DFT results

With DFT-PBE, we obtain for Nb<sub>2</sub>AlC MAX phase (P6<sub>3</sub>/mmc, no. 194) (at 4 GPa) a V/N of 14 Å3/atom.
Calculations on Heusler YPd<sub>2</sub>In with DFT-PBEsol yield an incompressibility of 119 GPa.